According to PBEsol on HSE06 bands + SOC, GaS in R-3m (+3.38% shear strain between [1-100] and [0001]) (remark: doubtful) has an orientation-averaged electron mobility at 300 K of 77.45 cm² V⁻¹ s⁻¹ and a hole mobility at 300 K averaged over x, y and z of 68.18 cm² V⁻¹ s⁻¹. Experimentally, unstrained GaS (P63/mmc) has an electron mobility of 12 cm²/(V s) (Hall mobility) and a hole mobility of 80 cm²/(V s).
According to PBEsol, In3GaN3Sb in Pmm2 has a formation energy of 0.09 eV per atom.
At the PBEsol level, Sc2BiS in No. 12 shows a density of states within about 0.4 eV of the Fermi energy of 0.593 states/eV per atom.
According to PBEsol, WCo2 in Fd-3m (on the lattice of TaCo2) has a density of states within about 0.2 eV of the Fermi energy of 1.696 states/eV per atom, a spin polarization near the Fermi level of -17.18 % and a largest on-site spin moment of 0.425 μ_B.